First-principles data

When Al3YC3 (space group P63/mmc, #194) is calculated with the learned potential PET-MAD, the relative energy ΔE of the lowest-energy competitor found (crystal = 0, energies and relaxed geometries from the same ML force field) is 235 meV per atom.

We ran the learned potential PET-OMATPES on ThUSi (space group P4/nmm) and found that its relative energy ΔE of the lowest-energy competitor found (crystal = 0, energies and relaxed geometries from the same ML force field) is -26 meV per atom.